First-principles data

Within DFT-r2SCAN, GeNbS2 [P63/mmc] is found to have an electrons per atom (filled shells, Ge 4s) of 1.8, a band centre from the Fermi level (filled shells, Ge 4s) of -7.41 eV, an electrons per atom (filled shells, Ge 4p) of 2.1, an electrons per atom (filled shells, Nb 4d) of 4.2, an electrons per atom (filled shells, S 3p) of 4.4 and a band centre from the Fermi level (filled shells, S 3p) of -3.82 eV.
Within DFT-r2SCAN, Ti2RhPt9 intermetallic [P4/mmm, tetragonal] is found to have an electrons per atom (filled shells, Ti 3d) of 2.7, a band centre from the Fermi level (filled shells, Ti 3d) of -3.12 eV, an electrons per atom (filled shells, Rh 4d) of 8.3, a band centre from the Fermi level (filled shells, Rh 4d) of -2.18 eV, an electrons per atom (filled shells, Pt 5d) of 8.9 and a band centre from the Fermi level (filled shells, Pt 5d) of -3.80 eV.
Within r2SCAN+rVV10, BaUHfS6 (barium uranium hafnium sulfide) [P-31c, trigonal] is found to have an electrons per atom (filled shells, Ba 5p) of 6.0, a band centre from the valence band top (filled shells, Ba 5p) of -12.02 eV, an electrons per atom (filled shells, U 6d) of 2.9, an electrons per atom (filled shells, U 5f) of 2.8, a band centre from the valence band top (filled shells, U 5f) of -1.02 eV and an electrons per atom (filled shells, Hf 5d) of 2.6.
CaIrZnIn [Cmc21] was studied in DFT-r2SCAN, where its electrons per atom (filled shells, In 5p) equals 2.6 and its band centre from the Fermi level (filled shells, In 5p) equals -2.81 eV.
Ba2Au2SbAs [P-6m2] was studied in r2SCAN+rVV10, where its electrons per atom (filled shells, Sb 5p) equals 4.4, its band centre from the Fermi level (filled shells, Sb 5p) equals -2.83 eV, its electrons per atom (filled shells, As 4s) equals 1.8, its band centre from the Fermi level (filled shells, As 4s) equals -11.14 eV, its electrons per atom (filled shells, As 4p) equals 4.4 and its band centre from the Fermi level (filled shells, As 4p) equals -2.96 eV.
Within DFT-r2SCAN, MoPt6Cu intermetallic [P4/mmm, tetragonal] is found to have an electrons per atom (filled shells, Mo 4d) of 5.1, a band centre from the Fermi level (filled shells, Mo 4d) of -3.62 eV, an electrons per atom (filled shells, Pt 5d) of 8.9, a band centre from the Fermi level (filled shells, Pt 5d) of -3.77 eV, an electrons per atom (filled shells, Cu 3d) of 9.8 and a band centre from the Fermi level (filled shells, Cu 3d) of -2.08 eV.
C6H10O3 [P-1, triclinic] was studied in r2SCAN+rVV10, where its electrons per atom (filled shells, C 2p) equals 2.7, its band centre from the valence band top (filled shells, C 2p) equals -5.27 eV, its electrons per atom (filled shells, H 1s) equals 0.6, its band centre from the valence band top (filled shells, H 1s) equals -5.95 eV, its electrons per atom (filled shells, O 2p) equals 4.8 and its band centre from the valence band top (filled shells, O 2p) equals -4.50 eV.
Within r2SCAN+rVV10, C16H12CoN2O4 [Cc, monoclinic] is found to have an electrons per atom (filled shells, N 2p) of 3.4, a band centre from the valence band top (filled shells, N 2p) of -5.46 eV, an electrons per atom (filled shells, H 1s) of 0.7, a band centre from the valence band top (filled shells, H 1s) of -6.54 eV, an electrons per atom (filled shells, Co 3d) of 7.2 and a band centre from the valence band top (filled shells, Co 3d) of -1.84 eV.
Within DFT-r2SCAN, TaPt9In2 [P4/mmm] is found to have an electrons per atom (filled shells, Ta 5d) of 3.7, a band centre from the Fermi level (filled shells, Ta 5d) of -4.17 eV, an electrons per atom (filled shells, Pt 5d) of 9.0, a band centre from the Fermi level (filled shells, Pt 5d) of -3.47 eV, an electrons per atom (filled shells, In 5s) of 1.2 and a band centre from the Fermi level (filled shells, In 5s) of -6.42 eV.
ScTiSb (scandium titanium antimonide) [P4/nmm, tetragonal] was studied in DFT-r2SCAN, where its electrons per atom (filled shells, Sc 3d) equals 2.0, its band centre from the Fermi level (filled shells, Sc 3d) equals -1.76 eV, its electrons per atom (filled shells, Ti 3d) equals 3.0, its band centre from the Fermi level (filled shells, Ti 3d) equals -1.46 eV, its electrons per atom (filled shells, Sb 5s) equals 1.5 and its band centre from the Fermi level (filled shells, Sb 5s) equals -10.33 eV.
Within DFT-r2SCAN, ZrZnIn2 intermetallic [P4/mmm, tetragonal] is found to have an electrons per atom (filled shells, In 5p) of 2.4 and a band centre from the Fermi level (filled shells, In 5p) of -3.68 eV.
Within DFT-r2SCAN, LaRu2Sn2 intermetallic [I4/mmm, tetragonal] is found to have an electrons per atom (filled shells, La 5d) of 1.9, a band centre from the Fermi level (filled shells, La 5d) of -2.25 eV, an electrons per atom (filled shells, La 4f) of 0.2, a band centre from the Fermi level (filled shells, La 4f) of -1.52 eV, an electrons per atom (filled shells, Ru 4d) of 7.6 and a band centre from the Fermi level (filled shells, Ru 4d) of -1.78 eV.
CoRhIr2 intermetallic [I-4m2, tetragonal] was studied in DFT-r2SCAN, where its electrons per atom (filled shells, Co 3d) equals 7.6, its band centre from the Fermi level (filled shells, Co 3d) equals -2.78 eV, its electrons per atom (filled shells, Rh 4d) equals 8.2, its band centre from the Fermi level (filled shells, Rh 4d) equals -3.31 eV, its electrons per atom (filled shells, Ir 5d) equals 7.9 and its band centre from the Fermi level (filled shells, Ir 5d) equals -3.64 eV.
CsRbCoI4 [P21/m] was studied in r2SCAN+U+rVV10, where its electrons per atom (filled shells, Cs 5p) equals 6.0, its band centre from the valence band top (filled shells, Cs 5p) equals -7.38 eV, its electrons per atom (filled shells, Rb 4p) equals 6.0, its band centre from the valence band top (filled shells, Rb 4p) equals -9.90 eV, its electrons per atom (filled shells, Co 3d) equals 7.4 and its band centre from the valence band top (filled shells, Co 3d) equals -3.49 eV.
YCd3P3 (yttrium cadmium phosphide) [P63/mmc, hexagonal] was studied in DFT-r2SCAN, where its electrons per atom (filled shells, Y 4d) equals 1.9, its electrons per atom (filled shells, Cd 4d) equals 10, its band centre from the valence band top (filled shells, Cd 4d) equals -9.08 eV, its electrons per atom (filled shells, P 3p) equals 4.5 and its band centre from the valence band top (filled shells, P 3p) equals -2.81 eV.
Within r2SCAN+rVV10, Mn2PdTe4 (manganese palladium telluride) [Fd-3m, cubic] is found to have an electrons per atom (filled shells, Te 5p) of 4.4 and a band centre from the Fermi level (filled shells, Te 5p) of -3.25 eV.
Within DFT-r2SCAN, V3AlH3 (vanadium aluminum hydride) [Pm-3n, cubic] is found to have an electrons per atom (filled shells, V 3d) of 4.1, a band centre from the Fermi level (filled shells, V 3d) of -2.22 eV, an electrons per atom (filled shells, Al 3p) of 2.4, a band centre from the Fermi level (filled shells, Al 3p) of -3.01 eV, an electrons per atom (filled shells, H 1s) of 1.1 and a band centre from the Fermi level (filled shells, H 1s) of -7.49 eV.
Within DFT-r2SCAN, Ti3RuTe6 [R-3] is found to have an electrons per atom (filled shells, Ti 3d) of 2.9, a band centre from the Fermi level (filled shells, Ti 3d) of -2.30 eV, an electrons per atom (filled shells, Ru 4d) of 7.5, a band centre from the Fermi level (filled shells, Ru 4d) of -2.51 eV, an electrons per atom (filled shells, Te 5s) of 1.8 and a band centre from the Fermi level (filled shells, Te 5s) of -11.85 eV.
Within DFT-r2SCAN, Na3Tm2ScS6 (sodium thulium scandium sulfide) [C2/m, monoclinic] is found to have an electrons per atom (filled shells, Tm 5d) of 1.8, an electrons per atom (filled shells, Sc 3d) of 1.5, an electrons per atom (filled shells, S 3p) of 4.9 and a band centre from the valence band top (filled shells, S 3p) of -1.75 eV.
Within r2SCAN+rVV10, C16H16CuN2S4 [P21/c, monoclinic] is found to have an electrons per atom (filled shells, N 2p) of 2.7, a band centre from the valence band top (filled shells, N 2p) of -6.12 eV, an electrons per atom (filled shells, H 1s) of 0.7, a band centre from the valence band top (filled shells, H 1s) of -6.75 eV, an electrons per atom (filled shells, Cu 3d) of 9.5 and a band centre from the valence band top (filled shells, Cu 3d) of -2.90 eV.
CsAu2AsSe4 [I222, orthorhombic] was studied in r2SCAN+rVV10, where its electrons per atom (filled shells, As 4p) equals 2.9, its electrons per atom (filled shells, Se 4p) equals 4.5 and its band centre from the valence band top (filled shells, Se 4p) equals -2.63 eV.
Within r2SCAN+U, Cs2CuNi3F12 (cesium copper nickel fluoride) [R-3m, rhombohedral] is found to have an electrons per atom (filled shells, F 2p) of 5.7 and a band centre from the Fermi level (filled shells, F 2p) of -3.18 eV.
ZrPt2Ag [I4/mmm] was studied in DFT-r2SCAN, where its electrons per atom (filled shells, Zr 4d) equals 3.0, its band centre from the Fermi level (filled shells, Zr 4d) equals -3.23 eV, its electrons per atom (filled shells, Pt 5d) equals 9.0, its band centre from the Fermi level (filled shells, Pt 5d) equals -3.55 eV, its electrons per atom (filled shells, Ag 4d) equals 9.7 and its band centre from the Fermi level (filled shells, Ag 4d) equals -5.36 eV.
Within DFT-r2SCAN, HfZr3Zn2 intermetallic [P4/mmm, tetragonal] is found to have an electrons per atom (filled shells, Hf 5d) of 3.0, a band centre from the Fermi level (filled shells, Hf 5d) of -1.45 eV, an electrons per atom (filled shells, Zr 4d) of 3.4, a band centre from the Fermi level (filled shells, Zr 4d) of -1.58 eV, an electrons per atom (filled shells, Zn 3d) of 9.9 and a band centre from the Fermi level (filled shells, Zn 3d) of -7.27 eV.
Ni6GeAs [P4/mmm, tetragonal] was studied in DFT-r2SCAN, where its electrons per atom (filled shells, As 4s) equals 1.7, its band centre from the Fermi level (filled shells, As 4s) equals -12.89 eV, its electrons per atom (filled shells, As 4p) equals 3.7 and its band centre from the Fermi level (filled shells, As 4p) equals -5.99 eV.
Within DFT-r2SCAN, ScPt2Sn intermetallic [Cmcm, orthorhombic] is found to have an electrons per atom (filled shells, Sc 3d) of 1.8, a band centre from the Fermi level (filled shells, Sc 3d) of -2.78 eV, an electrons per atom (filled shells, Pt 5d) of 9.0, a band centre from the Fermi level (filled shells, Pt 5d) of -3.56 eV, an electrons per atom (filled shells, Sn 5s) of 1.5 and a band centre from the Fermi level (filled shells, Sn 5s) of -7.93 eV.
SrNi5Ge2 (strontium nickel germanide) [Immm, orthorhombic] was studied in DFT-r2SCAN, where its electrons per atom (filled shells, Ni 3d) equals 8.9, its band centre from the Fermi level (filled shells, Ni 3d) equals -1.87 eV, its electrons per atom (filled shells, Ge 4s) equals 1.5, its band centre from the Fermi level (filled shells, Ge 4s) equals -9.43 eV, its electrons per atom (filled shells, Ge 4p) equals 3.3 and its band centre from the Fermi level (filled shells, Ge 4p) equals -3.85 eV.
TlLaCr2O8 [P4/nnc] was studied in DFT-r2SCAN, where its electrons per atom (filled shells, Tl 6s) equals 1.9, its band centre from the valence band top (filled shells, Tl 6s) equals -2.41 eV, its electrons per atom (filled shells, Tl 6p) equals 0.4, its band centre from the valence band top (filled shells, Tl 6p) equals -2.50 eV, its electrons per atom (filled shells, La 5d) equals 1.0 and its band centre from the valence band top (filled shells, La 5d) equals -3.02 eV.
KCuF6 (potassium copper fluoride) [C2/m, monoclinic] was studied in DFT-r2SCAN, where its electrons per atom (filled shells, K 3p) equals 6.0, its band centre from the valence band top (filled shells, K 3p) equals -8.95 eV, its electrons per atom (filled shells, Cu 3d) equals 8.4, its band centre from the valence band top (filled shells, Cu 3d) equals -4.99 eV, its electrons per atom (filled shells, F 2p) equals 5.5 and its band centre from the valence band top (filled shells, F 2p) equals -1.54 eV.
BaAl2GeSi [P3m1, trigonal] was studied in DFT-r2SCAN, where its electrons per atom (filled shells, Ba 5p) equals 5.9, its band centre from the Fermi level (filled shells, Ba 5p) equals -13.79 eV, its electrons per atom (filled shells, Al 3p) equals 1.9, its band centre from the Fermi level (filled shells, Al 3p) equals -4.24 eV, its electrons per atom (filled shells, Ge 4s) equals 1.4 and its band centre from the Fermi level (filled shells, Ge 4s) equals -8.38 eV.
CsKCeF6 [P-31c] was studied in DFT-r2SCAN, where its electrons per atom (filled shells, Ce 4f) equals 0.8, its band centre from the valence band top (filled shells, Ce 4f) equals -0.62 eV, its electrons per atom (filled shells, F 2p) equals 5.5 and its band centre from the valence band top (filled shells, F 2p) equals -0.77 eV.
La2TiPt4Ga3 intermetallic [P-4m2, tetragonal] was studied in DFT-r2SCAN, where its electrons per atom (filled shells, La 5d) equals 2.1, its band centre from the Fermi level (filled shells, La 5d) equals -2.55 eV, its electrons per atom (filled shells, La 4f) equals 0.2, its band centre from the Fermi level (filled shells, La 4f) equals -2.08 eV, its electrons per atom (filled shells, Ti 3d) equals 2.8 and its band centre from the Fermi level (filled shells, Ti 3d) equals -1.91 eV.